{"compound": "triclinic NaBi₂Cl₇", "space_group": "P1̄, no. 2", "method": "r2SCAN+rVV10", "E(VB) − E(VB−1) [eV]": 0.02}
{"compound": "orthorhombic KSrBi", "space_group": "Pnma, no. 62", "method": "r2SCAN+rVV10", "E(VB) − E(VB−1) [eV]": 0.00}
{"compound": "monoclinic Na₃SiO₃(OH)·H₂O", "space_group": "P2₁/c, no. 14", "method": "r2SCAN meta-GGA", "E(VB) − E(VB−1) [eV]": 0.00}
{"compound": "Fr3(B12H12)At", "space_group": "R-3m", "method": "r2SCAN meta-GGA", "E(VB) − E(VB−1) [eV]": 0.00}
{"compound": "monoclinic HfI₄ (hafnium iodide)", "space_group": "C2/c, no. 15", "method": "r2SCAN+rVV10", "E(VB) − E(VB−1) [eV]": 0.00}
{"compound": "orthorhombic Fr₂(NO₂)(NO₃)", "space_group": "Ima2, no. 46", "method": "r2SCAN meta-GGA", "E(VB) − E(VB−1) [eV]": 0.00}
{"compound": "rhombohedral MgAl₂Te₄", "space_group": "R3̄m, no. 166", "method": "r2SCAN+rVV10", "E(VB) − E(VB−1) [eV]": 0.00}
{"compound": "trigonal SrAg₂Te₂", "space_group": "P3̄m1, no. 164", "method": "r2SCAN+rVV10", "E(VB) − E(VB−1) [eV]": 0.00}
{"compound": "trigonal Li₂SrSiO₄ (lithium strontium orthosilicate)", "space_group": "P3₁21, no. 152", "method": "r2SCAN meta-GGA", "E(VB) − E(VB−1) [eV]": 0.00}
{"compound": "cubic RbKTe", "space_group": "F4̄3m, no. 216", "method": "r2SCAN+rVV10", "E(VB) − E(VB−1) [eV]": 0.00}
{"compound": "cubic MgZrRhIn", "space_group": "F4̄3m, no. 216", "method": "r2SCAN meta-GGA", "E(VB) − E(VB−1) [eV]": 0.00}
{"compound": "triclinic Cs₄In₂S₅", "space_group": "P1̄, no. 2", "method": "r2SCAN+rVV10", "E(VB) − E(VB−1) [eV]": 0.08}
{"compound": "tetragonal Sr₂CaAsN", "space_group": "P4/mmm, no. 123", "method": "r2SCAN+rVV10", "E(VB) − E(VB−1) [eV]": 0.00}
{"compound": "orthorhombic SrCuScS₃", "space_group": "Cmcm, no. 63", "method": "r2SCAN meta-GGA", "E(VB) − E(VB−1) [eV]": 0.06}
{"compound": "monoclinic Y₂Ag₂Se₃S", "space_group": "Cm, no. 8", "method": "r2SCAN meta-GGA", "E(VB) − E(VB−1) [eV]": 0.47}
{"compound": "Li5Ca9(BO3)7F2", "space_group": "P1", "method": "r2SCAN meta-GGA", "E(VB) − E(VB−1) [eV]": 0.11}
{"compound": "triclinic RbPH₂Cl₈", "space_group": "P1̄, no. 2", "method": "r2SCAN+rVV10", "E(VB) − E(VB−1) [eV]": 0.09}
{"compound": "Cs3Ge2Br7", "space_group": "I4/mmm", "method": "r2SCAN+rVV10", "E(VB) − E(VB−1) [eV]": 0.40}
{"compound": "CaIn2ZrO6", "space_group": "R3", "method": "r2SCAN meta-GGA", "E(VB) − E(VB−1) [eV]": 0.00}
{"compound": "monoclinic Li₅AuO₄", "space_group": "C2/m, no. 12", "method": "r2SCAN meta-GGA", "E(VB) − E(VB−1) [eV]": 0.25}
{"compound": "BaPd2SnS4", "space_group": "C2", "method": "r2SCAN meta-GGA", "E(VB) − E(VB−1) [eV]": 0.40}
{"compound": "C7H4S3", "space_group": "C2/c", "method": "r2SCAN+rVV10", "E(VB) − E(VB−1) [eV]": 0.00}
{"compound": "monoclinic C₈H₁₅F₃N₄O₄", "space_group": "P2₁, no. 4", "method": "r2SCAN+rVV10", "E(VB) − E(VB−1) [eV]": 0.00}
{"compound": "monoclinic Na₂Al₂O(BO₃)₂", "space_group": "Cc, no. 9", "method": "r2SCAN meta-GGA", "E(VB) − E(VB−1) [eV]": 0.00}
{"compound": "trigonal RbSbTeO₆", "space_group": "P312, no. 149", "method": "r2SCAN meta-GGA", "E(VB) − E(VB−1) [eV]": 0.01}
{"compound": "triclinic C₅H₅N₉O₆", "space_group": "P1̄, no. 2", "method": "r2SCAN+rVV10", "E(VB) − E(VB−1) [eV]": 0.01}
{"compound": "trigonal TlYMgCl₆", "space_group": "P3̄1c, no. 163", "method": "r2SCAN+rVV10", "E(VB) − E(VB−1) [eV]": 0.48}
{"compound": "monoclinic Sr₃B₂S₆", "space_group": "C2/c, no. 15", "method": "r2SCAN meta-GGA", "E(VB) − E(VB−1) [eV]": 0.04}
{"compound": "triclinic RhSi₃P₂", "space_group": "P1, no. 1", "method": "r2SCAN meta-GGA", "E(VB) − E(VB−1) [eV]": 0.59}
{"compound": "rhombohedral Sr₃(BO₃)₂ (strontium orthoborate)", "space_group": "R3̄c, no. 167", "method": "r2SCAN meta-GGA", "E(VB) − E(VB−1) [eV]": 0.00}
{"compound": "orthorhombic La₂OS₂", "space_group": "Ibam, no. 72", "method": "r2SCAN meta-GGA", "E(VB) − E(VB−1) [eV]": 0.00}
{"compound": "orthorhombic Mg₃MoN₄", "space_group": "Pmn2₁, no. 31", "method": "r2SCAN meta-GGA", "E(VB) − E(VB−1) [eV]": 0.00}